First-principles data

1. CdSiSb2 in I-42d: DFT (PBEsol) elastic stiffness coefficient c44 32.62 GPa, frequency of the highest optical mode at Γ in the computed cell 332.2 1/cm, Hill-averaged Poisson ratio 0.296, longitudinal wave velocity of the polycrystalline aggregate 3.963 km s⁻¹, vt (polycrystal) 2.132 km s⁻¹, elastic Debye temperature θD 228.4 K
2. RuRhZnSn in F-43m: DFT (PBEsol) elastic stiffness coefficient c44 106.0 GPa, Hill-averaged Poisson ratio 0.303, longitudinal wave velocity of the polycrystalline aggregate 5.447 km s⁻¹, vt (polycrystal) 2.895 km s⁻¹, elastic Debye temperature θD 393.3 K
3. FeCo₂Pt₃Ni₂ intermetallic in P4mm, no. 99: SevenNet-0 (machine-learned potential) elastic stiffness coefficient c44 79.29 GPa, Hill-averaged Poisson ratio 0.364, longitudinal wave velocity of the polycrystalline aggregate 4.331 km s⁻¹, vt (polycrystal) 2.000 km s⁻¹, elastic Debye temperature θD 286.5 K
4. barium iridium gold germanide Ba₂IrAuGe in P4/nmm, no. 129: PET-MAD-S 1.6 (machine-learned potential) elastic stiffness coefficient c44 3.90 GPa, Hill-averaged Poisson ratio 0.341
5. MgLa₂Co₂ intermetallic in P4/mbm, no. 127: PET-OMat-S (machine-learned potential) elastic stiffness coefficient c44 27.45 GPa, Hill-averaged Poisson ratio 0.295, longitudinal wave velocity of the polycrystalline aggregate 3.604 km s⁻¹, vt (polycrystal) 1.943 km s⁻¹, elastic Debye temperature θD 228.7 K
6. strontium nickel hydride Sr₂NiH₅ in I4mm, no. 107: MACE-MPA-0 (machine-learned potential) elastic stiffness coefficient c44 28.55 GPa, Hill-averaged Poisson ratio 0.236, longitudinal wave velocity of the polycrystalline aggregate 4.716 km s⁻¹, vt (polycrystal) 2.772 km s⁻¹, elastic Debye temperature θD 386.4 K
7. Fe7InC2 in Fm-3m: r2SCAN meta-GGA elastic stiffness coefficient c44 60.17 GPa, largest on-site spin moment 3.246 μB, Hill-averaged Poisson ratio 0.309, longitudinal wave velocity of the polycrystalline aggregate 5.926 km s⁻¹, vt (polycrystal) 3.117 km s⁻¹, elastic Debye temperature θD 458.6 K
8. MgHg4STe4 in I-4m2: PET-OMAD-S (machine-learned potential) elastic stiffness coefficient c44 15.09 GPa, Hill-averaged Poisson ratio 0.380, longitudinal wave velocity of the polycrystalline aggregate 2.835 km s⁻¹, vt (polycrystal) 1.247 km s⁻¹, elastic Debye temperature θD 131.5 K
9. Zr₂Ta₃Ir intermetallic in P6₃/mmc, no. 194: MACE-MPA-0 (machine-learned potential) elastic stiffness coefficient c44 59.24 GPa, Hill-averaged Poisson ratio 0.335, longitudinal wave velocity of the polycrystalline aggregate 4.285 km s⁻¹, vt (polycrystal) 2.132 km s⁻¹, elastic Debye temperature θD 265.2 K
10. PdNiCu₂ intermetallic in R3̄m, no. 166: EAM (force field) elastic stiffness coefficient c44 35.74 GPa, Hill-averaged Poisson ratio 0.360, longitudinal wave velocity of the polycrystalline aggregate 4.443 km s⁻¹, vt (polycrystal) 2.077 km s⁻¹, elastic Debye temperature θD 299.3 K
11. Ru₄Co₇Ni intermetallic in P3m1, no. 156: MACE-MPA-0 (machine-learned potential) elastic stiffness coefficient c44 91.61 GPa, Hill-averaged Poisson ratio 0.279
12. NaLiMgCoF₆ in R3, no. 146: CAM-B3LYP elastic stiffness coefficient c44 41.20 GPa, frequency of the highest optical mode at Γ in the computed cell 505.2 1/cm, largest on-site spin moment 2.730 μB, ΔE_mix vs. R3 Li₂MgCoF₆ and R3 Na₂MgCoF₆ 13.90 meV per atom, Hill-averaged Poisson ratio 0.294, longitudinal wave velocity of the polycrystalline aggregate 6.213 km s⁻¹